## InGaZnO4 (amorphous), O atom (bonded to 3 In; 3.11 Å from the defect) (the higher in coupling of 2 such) at an O vacancy with one H 2.6 Å away (charge -1; as H on metal; the missing O was bonded to 1 In, 1 Ga and 1 Zn; the metals nearest to the vacant site are In at 1.5 Å, Ga at 1.6 Å, Ga at 2.6 Å, Ga at 3.5 Å and Ga at 3.6 Å)
r²SCAN results
remark: such values missed their lab check; a learned potential made the glass; the structure isn't a minimum in HSE06; metals trap two of the electrons, and in HSE06 such forms are almost never as stable as charge +1
oxygen-17 quadrupolar coupling C_Q: 5.12 MHz
electric field gradient asymmetry parameter: 0.80

## Si–O scission in Si(OH)3-OH by HF2⁻(aq), explicit solvation by 2 further H2O, 1 mol dm⁻³ etchant, by an associative mechanism
PBE0-D3(BJ)/SMD//B3LYP-D4 results
remark: this method missed its lab check
largest free energy barrier at 25 °C measured from the reactants or any preceding minimum: 48.2 kJ mol⁻¹
log10 of the per-bond transition state theory rate in s⁻¹ at 25 °C in 1 M etchant: 4.4

## Si, Li_i–Pt_Si complex, charge 0, spin 1/2, about C1 symmetry, nucleus: Si with 1 Pt at 2.35 Å, 3 Si at 2.35 to 2.39 Å and 1 Li at 2.66 Å, 2.35 Å from the atom with the most spin
HSE06 results
remark: the ground state is unsure; the isotropic part lacks core polarization
smallest-magnitude principal value of the ²⁹Si hyperfine tensor: -54.9 MHz
²⁹Si A-tensor principal component of second-largest magnitude: -56.3 MHz
largest-magnitude principal value of the ²⁹Si hyperfine tensor: -100 MHz

## amorphous Si2N2O, reaction Si-O + H2S → Si-SH + H-O of one molecule with one Si-O bond, mean over 3 typical bonds
PBE0-D3(BJ) on r2SCAN+rVV10 geometries results
remark: the same calculation in r2SCAN+rVV10 missed its lab check on reaction energies; a learned potential made the glass; at some sites the attacked bond doesn't fully break
reaction energy relative to the gas-phase molecule and the pristine glass (negative = exothermic): 2.29 eV

## alpha-quartz GeO2 [P3_121, no. 152], H_i, spin magnetic moments of 0 and 1 μB in charge states +1 and 0, respectively
HSE06 results
remark: one charge is never the lowest (negative U); the carrier changes its orbital on the way; such barriers missed their lab check, and real ones can be far lower
hole capture barrier Eb (classical, CCD, initial charge state q = 0): 1.61 eV

## the aqueous cleavage of the Si-N bond of Si(OH)3-NHSiH3 (a cluster model of silicon nitride) by HF2⁻, 6 further explicit waters, etchant at 1 mol/L, associative path
ωB97M-V/SMD//B3LYP-D4 results
remark: this method missed its lab check
electronic energy of the pre-reaction complex with respect to the separated reactants: -49.4 kJ mol⁻¹
electronic energy change from the separated reactants to the first transition state (forming the Si-F bond): -19.1 kJ mol⁻¹
relative electronic energy of the adduct intermediate (separated reactants set to zero): -75.4 kJ mol⁻¹
ΔE_elec of the Si–N bond-breaking transition state TS2 vs. separated reactants: -53.7 kJ mol⁻¹
relative electronic energy of the product complex (separated reactants set to zero): -82.3 kJ mol⁻¹

## Ir(PF3)4 adsorbed on Ir(111) precovered with 5.0 O per nm², 1.61 nm² cell
r2SCAN+rVV10//rev-vdW-DF2 results
remark: the same calculation in rev-vdW-DF2 missed its lab check on clean surfaces; a pose with a barely broken bond is lower; an adsorbed state may be short-lived
ΔE_form (ref. Ir(s), HF(g), PH3(g), H2(g)): -9.81 eV
change in adsorption energy relative to the clean surface (positive = weaker binding): 1.05 eV

## clean GaN(10-10), C atom (bonded to 2 H, C and Al, and to Ga of the surface) of intact adsorbed AlEt3, adsorption density 1.01 nm⁻²
r2SCAN on r2SCAN+rVV10 geometries results
remark: at best metastable, as a reacted form is lower
ground-state q_Bader(C): -0.68 e
C Bader charge (core-hole state, incl. hole charge): -1.32 e
core-hole-induced increase in the adsorbate's Bader electron count (overestimates CT): 0.29

## interstitial O near the interface of amorphous Hf0.5Zr0.5O2 on amorphous SiO2, 1.2 Å into the amorphous Hf0.5Zr0.5O2 from interface 1, bonded to 3 Zr at charge +1, bonded to 3 Zr at charge -2, Fermi level at the VBM of amorphous Hf0.5Zr0.5O2, against O2 molecules
HISS results
remark: one site in one model; includes a wider rearrangement of the stack; the defect moves or rebonds away from this site; not checked against measurements
defect formation energy E_f for q = -1: 3.64 eV
defect formation energy E_f for q = -2: 5.35 eV

## elementary step CH3OH* → CH3* + OH* over Ru(10-15) in the presence of 5.9 preadsorbed C2H5 species per nm², 1.35 nm² surface supercell
RPBE//rev-vdW-DF2 results
remark: the layer has a lower arrangement that the search missed; the search may have missed a lower arrangement of the layer; the clean surface was searched harder than the layer
TS energy shift, covered minus clean surface, gas-referenced: 1.63 eV

## isolated Ni adatom on H-terminated 4H-SiC(0001) (one H per topmost Si)
r2SCAN+rVV10 results
d_min(adatom–H) at the saddle point of the lowest-energy hopping path: 1.58 angstrom
elevation above the unadsorbed surface's outermost atom at the activated state of the easiest hop: 0.20 angstrom
Bader charge in the transition state (TS) of the easiest hop: 0.01 e
absolute value of the Hirshfeld-projected spin moment on the adatom, easiest-hop TS: 0.00 Bohr magnetons

## a-HfO2-coated a-InGaZn4O7, O atom (bonded to 3 Hf at 1.96 to 2.17 Å; 3.1 Å from the defect's centre; 5.8 Å into the amorphous HfO2 from the other interface) at an O vacancy (charge +2; 3.7 Å into the amorphous HfO2 from the interface) in a stack
PBEsol ΔSCF on HSE06 geometries results
remark: atoms' shifts narrowly missed their lab check; one small model of the interface; includes a wider rearrangement of the stack; atoms move off their sites; the defect has rebonded away from its first site
O 1s XPS peak shift toward higher binding energy from the average position inside the amorphous HfO2 before the defect is introduced: 0.12 eV
O 1s initial-state shift with respect to the average binding energy in the interior of the amorphous HfO2 without the defect: 0.05 eV
ΔBE(O 1s), final-state component, w.r.t. avg. BE inside defect-free a-HfO2: 0.07 eV